First-principles data

Au2Cu3Al2 (C2/m), (001) surface, 12.6 Å film
functional: r²SCAN
WF: 4.3 eV

Sc4CS3 (I4/mmm, #139), (100) surface plane, 5.0 Å film
functional: GGA-PBEsol
WF: 3.2 eV

Mg2Ga (P63/mmc, #194), (10-11) surface plane, 10.6 Å film
functional: HSE
WF: 3.9 eV

Pt2S3Se, Cl on the S site (site 3 of 3) in a sheet, 1 in 18
functional: GGA-PBEsol
remark: doubtful
WF: 4.9 eV

TiRuAgAl (I-4m2), (100) surface, 7.5 Å film
functional: BEEF-vdW
WF: 4.3 eV

Nb5V (C2/m), (100) surface, 14.5 Å film
functional: r²SCAN
WF: 3.7 eV

Ru2RhPt (P4mm, #99), (110) surface plane, 3.8 Å film
functional: r²SCAN
WF: 5.2 eV

V4Cr3 (Cm, #8), (010) surface plane, 4.3 Å film
functional: BLYP
WF: 3.0 eV

Cu2Al3 (P-3m1), (11-20) surface, 4.1 Å film
functional: DFT-LDA
remark: doubtful
WF: 4.4 eV

BaYCo4P4 (P4/mmm), (101) surface, 7.0 Å film
functional: GGA-PBEsol
WF: 4.4 eV

LaZnAl (Pnma, #62), (100) surface plane, 11.5 Å film
functional: HISS
WF: 4.1 eV

Fe3Si4 (C2/m), (010) surface, 7.2 Å film
functional: MS1
WF: 4.5 eV

Ti3Co2 (P4/mmm), (110) surface, 8.3 Å film
functional: r²SCAN
remark: doubtful
WF: 4.1 eV

CoPt2Ni (R-3m, #166), (11-20) surface plane, 12.0 Å film
functional: r2SCAN+rVV10
WF: 4.8 eV

MgPt5Pd2 (I4/mmm, #139), (100) surface plane, 9.7 Å film
functional: r²SCAN
WF: 5.2 eV

TiMo2Al2 (P4/mbm, #127), (100) surface plane, 6.7 Å film
functional: r2SCAN+SOC
WF: 4.2 eV